Computed values

Formula & System & Method & Interatomic separation r(Pt-O) for the 4 O atoms closest to Pt [Å] & Spring constant along the Pt–O axis for each of the 4 nearest O atoms [eV/Å²] & 5th to 6th shortest Pt–O interatomic distance [Å] & Pt–O stretching force constant for the 5th to 6th nearest O atoms [eV/Å²] \\
\hline
beta-gallium oxide & Pt on the Ga site (Pt$_{Ga}$), defect with net charge +1 on a six-coordinate (octahedral) Ga site & DFT (r2SCAN) & 2.01 & 13.5 & 2.04 & 10.9 \\